First-principles data

According to PBEsol, the (001) surface of Zr6NbRh5 (Immm) (20.6 Å film) has a work function φ of 4.11 eV.
According to PBEsol, the Pd$_4$NiAl$_5$(110) surface (P4/mmm) (4.2 Å film) has a work function φ of 4.85 eV.
According to HSE06, the (100) surface of La4RuIr (Cmmm) (14.1 Å film) has a work function φ of 2.62 eV.
At the PBEsol level, the (100) surface of AuSnAs (C2) (10.0 Å film) shows a work function φ of 4.88 eV.
According to LDA, the (110) surface of Mn2Ag2AsS6 (C2/m) (15.2 Å film) (remark: not the ground state) has a work function φ of 4.97 eV.
At the PBEsol level, the Fe$_5$Ir(101) surface (P4/mmm) (10.7 Å film) shows a work function φ of 4.29 eV.
At the HSEsol+SOC level, the (110) surface of Mg2YAg (F-43m) (9.9 Å film) shows a work function φ of 3.43 eV.
According to HSE06, the W$_3$Mo(100) surface (I4/mmm) (6.7 Å film) has a work function φ of 4.88 eV.
At the r2SCAN level, the VCoNi$_2$Si$_5$(010) surface (Imm2) (7.6 Å film) shows a work function φ of 4.83 eV.
At the r2SCAN+D3(BJ) level, the FrVTe$_2$(001) surface (C2/c) (11.3 Å film) (remark: doubtful: the cell's symmetry or starting geometry may have kept it from a lower structure) shows a work function φ of 4.11 eV.
According to HISS, the NiAuSn$_3$(100) surface (P2$_1$/c) (13.1 Å film) has a work function φ of 4.59 eV.
According to r2SCAN, the CoPdSn$_2$(10$\bar{1}$0) surface (P$\bar{3}$m1) (3.4 Å film) (remark: doubtful) has a work function φ of 4.34 eV.